Lu5CdSc5SiO18 [P1], (010) surface by r2SCAN meta-GGA -> E_surf 1.33 J/m^2
In8Ge6O21(BO3)(PO4) [P1, triclinic], (1 0 -1)-oriented surface by r2SCAN meta-GGA (remark: may be polar) -> E_surf 1.14 J/m^2
Tl4SiCS6 [P-1], (010) surface by r²SCAN+rVV10 (remark: perhaps lowered by a distortion) -> E_surf 0.29 J/m^2
C15 HfMo2, (2 1 1)-oriented surface by r2SCAN meta-GGA -> E_surf 2.96 J/m^2